First-principles data

## SiCl3OC(CH3)(CHC(CH3)(O))/CoSi2(110) (Co/Si termination)
detailed balance with unit sticking on r2SCAN+rVV10//rev-vdW-DF2 results
remark: the same calculation in rev-vdW-DF2 missed its lab check on binding energies; a lower, chelated state may have been missed
desorption rate constant at 200 °C, log10(k/s⁻¹): -3.2
desorption rate constant at 300 °C, log10(k/s⁻¹): 0.8
desorption rate constant at 400 °C, log10(k/s⁻¹): 3.6

## HI* on Al-terminated θ-CuAl2(001)
detailed balance with unit sticking on r2SCAN+rVV10//rev-vdW-DF2 results
remark: the same calculation in rev-vdW-DF2 missed its lab check on binding energies; some starts fell apart, so it may be short-lived
desorption rate constant at 200 °C, log10(k/s⁻¹): 11.7
desorption rate constant at 300 °C, log10(k/s⁻¹): 12.1
desorption rate constant at 400 °C, log10(k/s⁻¹): 12.4

## HMe-amd adsorbed on Cu(111), HMe-amd: N,N'-dimethylacetamidine
detailed balance with unit sticking on r2SCAN+rVV10//rev-vdW-DF2 results
remark: the same calculation in rev-vdW-DF2 missed its lab check on binding energies
desorption rate constant at 200 °C, log10(k/s⁻¹): 4.8
desorption rate constant at 300 °C, log10(k/s⁻¹): 7.0
desorption rate constant at 400 °C, log10(k/s⁻¹): 8.4

## surface-bound SiFI3 on silicon-terminated tetragonal WSi2(112)
detailed balance with unit sticking on optB88-vdW//rev-vdW-DF2 results
remark: the same calculation in rev-vdW-DF2 missed its lab check on binding energies
desorption rate constant at 200 °C, log10(k/s⁻¹): 8.7
desorption rate constant at 300 °C, log10(k/s⁻¹): 10.1
desorption rate constant at 400 °C, log10(k/s⁻¹): 11.1